Calculated properties

Crystal & Symmetry & Case & Functional & Remark & Result \\
\hline
cubic Y2O3 & Ia-3 & Sn on Y's site, on the Y site with 6 O neighbours at a mean 2.28 Å, net spin 1 μB at charge 0 and 0 μB at charge -1 & DD-r2SCAN & one charge is never the lowest (negative U); such barriers missed their lab check, and real ones can be far lower & nonradiative electron capture barrier in the Marcus approximation, charge state 0 before capture 0.17 eV \\
α-cristobalite SiO2(101) with 4.9 single silanols per nm² & - & band of the Hf-O stretch of OH bonded to Al and Hf (mixed with the Al-O stretch of OH bonded to Al and Hf; one mode per cell) at the reacting site after the step Hf-O-H* + AlMe3 → Hf-O-AlMe2* + CH4 (earlier: HfCl4 binds at O-H and loses Cl as HCl, then H2O replaces the grafted group's Cl with OH, releasing HCl (three times)), 1.6 nm² cell & r2SCAN+rVV10 & not checked against measurements; the product may have lower forms & per-cell infrared absorption intensity for light polarized normal to the surface 12 km/mol \\
hydroxylated rutile SnO2(110), with 4.7 terminal OH and 4.7 bridging OH per nm² & - & reaction O-SnCl3* + H2O → O-SnCl2(OH)* + HCl (co-reactant's ligand exchange; following O-H* + SnCl4 → O-SnCl3* + HCl; the grafted Sn is bonded to one O and one OH of the surface), 1.29 nm² cell & transition-state theory on rev-vdW-DF2//r2SCAN+rVV10 & r2SCAN+rVV10 missed its lab check on barriers; sensitive to the slab's thickness; the products lie above the transition state & log rate (base 10, s⁻¹ per free site) with the gas at 1 Torr as the initial state, at 100 °C -2.9; log rate (base 10, s⁻¹ per free site) with the gas at 1 Torr as the initial state, at 200 °C -1.9; log rate (base 10, s⁻¹ per free site) with the gas at 1 Torr as the initial state, at 300 °C -1.3; log rate (base 10, s⁻¹ per free site) with the gas at 1 Torr as the initial state, at 400 °C -0.8; log10 of the rate constant in s⁻¹ from the adsorbed state at 100 °C 1.1; log10 of the rate constant in s⁻¹ from the adsorbed state at 200 °C 3.6 \\
O_i point defect near the interface of a-Al$_2$O$_3$ on a-In$_3$GaZn$_2$O$_8$ & - & site 2.4 Å deep on the a-In$_3$GaZn$_2$O$_8$ side of interface 1, coordination 2 Ga + 1 O for q = +2, 2 Ga + 1 Zn for q = -2 & TASK & one site in one model; shallow levels aren't counted; the defect moves or rebonds away from this site; its depth differs with its charge & most stable defect charge state with the Fermi energy at the amorphous In$_3$GaZn$_2$O$_8$ valence-band edge 1 e; stable charge state with the Fermi level at the conduction band minimum of a-In$_3$GaZn$_2$O$_8$ -2 e \\
O-precovered Ru(0001) (0.25 ML, hcp sites, 2×2) & - & surface Ru atom (bonded to O and 9 Ru, and to Cl of the adsorbate; 1.1 Å below the adsorbate-free surface's top heavy atom; one of 2 alike) beside intact adsorbed WCl5, surface coverage 0.99 nm⁻² & r2SCAN ΔSCF on r2SCAN+rVV10 geometries & its lab check passed, but had no case like this & Ru 3d5/2 BE (vs. E$_F$, one-point calibration to experiment) 280.13 eV; binding energy offset of the ruthenium 3d5/2 photoemission peak from the substrate's own peak 0.14 eV; Ru 3d5/2 XPS shift due to initial-state effects, measured from the substrate's own peak 0.19 eV; final-state contribution to the Ru 3d5/2 core-level shift relative to the substrate peak -0.05 eV \\
a 5-layer stack of MoSe2 in AbA BcB AbA CaC AbA stacking & - & sites lettered from the bottom, anions in capitals & DFT (LDA) & not checked against measurements; the LDA lacks long-range dispersion & areal binding energy per interlayer interface 12.86 meV/Å² \\
diffusion of the pair of substitutional As and a vacancy on Si sites along the Σ3 (112)[1-10] symmetric tilt grain boundary in diamond-cubic Si & - & charge 0 & DFT-r2SCAN & not checked against measurements & E$_m$ along [1-10] 1.93 eV; E$_m$ along [11-1] 2.28 eV; minimum migration barrier over directions, relative to the bulk value 0.79 eV; migration barrier in the easiest direction minus the bulk's, plus the segregation energy 0.02 eV \\
gaseous SbH2(NHtBu) & - & name: (tert-butylamido)dihydridoantimony & binary-encounter-Bethe (BEB) theory on Hartree-Fock orbitals with an ωB97M-V threshold & not checked against measurements & Maxwellian-averaged ionization rate coefficient at an electron temperature of 2 eV 6.4e-16 m³/s; Maxwellian-averaged ionization rate coefficient at an electron temperature of 3 eV 4.5e-15 m³/s; Maxwellian-averaged ionization rate coefficient at an electron temperature of 5 eV 2.7e-14 m³/s; Maxwellian-averaged ionization rate coefficient at an electron temperature of 10 eV 1.3e-13 m³/s \\
a-Ga-Zn-O (cation ratio Ga:Zn = 1:2) & - & O atom (bonded to 1 Ga and 2 Zn; 3.45 Å from the defect) at interstitial H (charge -1; as H on metal; nearest metals Zn at 1.6 Å, Zn at 1.7 Å, Zn at 2.0 Å, Zn at 2.7 Å and Zn at 3.4 Å) & HSE06 on r2SCAN geometries & such values missed their lab check; a learned potential made the glass; usually not the lowest form at this charge & C_Q(¹⁷O) 4.73 MHz \\
tetragonal PbZr$_{0.5}$Ti$_{0.5}$O$_3$(001) thin film (space group P4mm) with gold (001) top and bottom electrodes shorted together & - & 16 cation planes thick, ending in (Zr,Ti)O2 below and PbO above, ordered alloy, fcc Au strained to fit the film, abrupt single-domain model, polarized away from the top interface, planes counted from the interface that the polarization points away from & r2SCAN+rVV10 & not checked against measurements & LDOS at E$_F$ (cation plane 7) 3.4e-06 per eV per cation; LDOS at E$_F$ (cation plane 8) 2.1e-06 per eV per cation; LDOS at E$_F$ (cation plane 9) 3.2e-07 per eV per cation; LDOS at E$_F$ (cation plane 10) 9.8e-06 per eV per cation; LDOS at E$_F$ (cation plane 11) 3e-06 per eV per cation; LDOS at E$_F$ (cation plane 12) 0.00019 per eV per cation \\
amorphous In2O3 & - & O atom (bonded to 3 In; 3.47 Å from the defect) at interstitial H (charge -1; as a hydroxyl; nearest metals In at 2.6 Å, In at 2.7 Å, In at 2.9 Å, In at 3.2 Å and In at 3.2 Å) & DFT-r2SCAN & such values missed their lab check; a learned potential made the glass; metals trap two of the electrons, and in HSE06 such forms are almost never as stable as charge +1; includes a lasting rearrangement of the glass & C_Q(¹⁷O) 4.08 MHz; asymmetry parameter η of the electric field gradient tensor 0.54 \\
single Ca atom on freestanding monolayer 1H-WSe$_2$ with one W and its six coordinating Se atoms removed & - & - & RPBE on r2SCAN+rVV10 geometries & the same calculation in r2SCAN+rVV10 missed its lab check; the empty opening is metastable & E$_{bind}$ at the most favourable binding site, free-atom reference, positive when bound 4.65 eV; saddle-point energy for permeation relative to the free atom -4.59 eV; ΔE at the most stable site, relative to an adatom on the defect-free sheet -4.59 eV; relative energy of the pass-through transition state (zero: adatom on pristine sheet) -4.53 eV \\
Cu2O & Pn-3m & Zn on Cu's site next to interstitial H, charge 0, C1 but nearly Cs symmetry, local vibrational mode: the 3rd highest of 3, in a phonon gap & PBEsol at r2SCAN's lattice & its lab check passed, but had no case like this; the structure may be metastable in r2SCAN; may lie within the host's longitudinal optical band & mode frequency (harmonic) 383 cm⁻¹ \\
zinc-blende GeSi & No. 216 & $\mathrm{Co_{Si}}$, an ordered alloy, charge -1, spin 1, about Cs symmetry, nucleus: Si with 4 Ge at 2.39 to 2.41 Å, 3.92 Å from the atom with the most spin, mean of 2 alike & PBEsol on HSE06 geometries & - & net spin within the atom's Voronoi cell 0.025 electrons \\
SiGe (space group F-43m) doped with 3.7×10²⁰ cm⁻³ Se occupying 1.56% of the Ge sublattice & - & ordered alloy, periodically repeated neutral dopants, lattice constants fixed at the undoped r2SCAN values, no SOC & HSE06 on r2SCAN geometries & not checked against measurements; its carriers are neither clearly free nor bound & conduction electron group velocity as a fraction of the undoped band's at the filling level for one electron per dopant atom, corrected for folding by the dopant superlattice 0.96; unfolded conduction band (CB) weight at the Fermi level for an electron density equal to the dopant density 73 %; selenium admixture in the conduction band at the level reached if each dopant gave one electron 2.3 %; site-projected conduction-band weight (replaced atom, before doping, at the level reached with one electron per dopant) 0.8 % \\
bare Rh(111) & - & ordered monolayer of the phosphonic acid C11H23O3P (R-PO(OH)2 → RPO3H* + ½ H2, R = undec-10-enyl), 3.22 molecules per nm², 1 per cell & BEEF-vdW on rev-vdW-DF2 geometries & not checked against measurements & energy of reaction per attached molecule starting from the unfunctionalised substrate and the gas (negative if downhill) -1.74 eV; bare-substrate work function 5.37 eV \\
polar o-phase (Pca21) HfO$_2$ (001) film with 6 layers of metal ions and vacuum on both sides & - & polar direction c, 1×2 lateral cell, positive face capped with 2 OH⁻ and negative face with 2 H⁺, 1 Ca atoms on the Hf sublattice and 1 vacant O site per 52 Å² cell, dopants confined to the outermost cation layer of the negative-polarity face & r2SCAN+rVV10 & not checked against measurements & mean change on doping in the bond vectors of cation layer 1, counted from the polarization's positive face 0.00 Å; mean change on doping in the bond vectors of cation layer 2, counted from the polarization's positive face 0.01 Å; mean change on doping in the bond vectors of cation layer 3, counted from the polarization's positive face 0.02 Å; mean change on doping in the bond vectors of cation layer 4, counted from the polarization's positive face 0.06 Å; mean change on doping in the bond vectors of cation layer 5, counted from the polarization's positive face 0.28 Å; mean change on doping in the bond vectors of cation layer 6, counted from the polarization's positive face 0.65 Å \\
polar orthorhombic HfO$_2$ (space group Pca2_1) with 12.5% of the cations replaced by Y and 6.25% by W & - & zero external stress, random alloy modelled by one Hf$_{26}$Y$_4$W$_2$O$_{64}$ SQS & r2SCAN+rVV10 & - & effective coordination number of oxygen 3.2; average bond length of O 2.117 Å \\
zinc-blende gallium(III) arsenide & No. 216 & $\mathrm{Ti_{Ga}}$, charge 0, spin 1/2, about D2d symmetry, nucleus: Ti with 4 As at 2.51 to 2.52 Å, part of the defect and with the most spin & DFT-HSE06 & - & net spin within the atom's Voronoi cell 1.000 electrons; atomic s spin population ρ$_s$ (PAW sphere) 0.010 electrons; PAW-sphere p spin population of the atom 0.005 electrons; d contribution to the site's PAW-sphere spin magnetisation 0.860 electrons \\
HfO$_2$ (amorphous, 6.7 surface OH per nm²) & - & surface O atom (bonded to 3 Hf, and to Al of the adsorbate; 2.5 Å below the adsorbate-free surface's top heavy atom) beside intact adsorbed AlHMe2, surface coverage 0.84 nm⁻² & r2SCAN on r2SCAN+rVV10 geometries & one small patch, and a learned potential made the glass & ground-state q$_{Bader}$(O) -1.49 e; q$_{Bader}$(O) with the core hole (hole charge included) -0.89 e \\
the gas-phase ligand exchange VCl4 + Zn(C2H5)2 → V(C2H5)Cl3 + Zn(C2H5)Cl & - & - & CCSD(T)//ωB97X-D3(BJ) & not checked against measurements & H(products) − H(reactants) at 298 K -56.0 kJ mol⁻¹ \\
Mo(100) with one top-layer Mo atom replaced by Ag & - & - & RPBE on rescaled rev-vdW-DF2 geometries & the same calculation in rev-vdW-DF2 missed its lab check on pure metals & substitution energy E$_{sub}$ (Ag on the Mo site, elemental solid reference states) -0.63 eV; segregation energy E$_{seg}$ with respect to the same type of site at a depth of 4.6 Å (negative if this site is favoured) -2.75 eV \\
clean (010) face of beta-Ga$_2$O$_3$ & - & etch step *OH + *OH → *O + H2O(g) (H2O forming from OH and a neighbouring OH; once the site has reacted with 2 HF), simulation cell of 1.37 nm² & rev-vdW-DF2//r2SCAN+rVV10 & not checked against measurements; a better way to the gas may need less; a higher saddle may lie on the way; the initial surface may have a lower form; the saddle covers only a later part of the step; the surface is metastable, as it has a lower form & effective barrier (largest energy rise from an earlier to a later state along the pathway, including desorption) 2.60 eV \\
bare Ta(110) surface & - & ordered monolayer of the phosphonic acid C7H9O3P (R-PO(OH)2 → RPO3H* + ½ H2, R = benzyl) & r2SCAN+rVV10 on rev-vdW-DF2 geometries & this kind of calculation missed its lab check & grafting density σ with minimum energy per molecule (σ = 3.72, 4.35 or 5.21) 3.72 molecules/nm² \\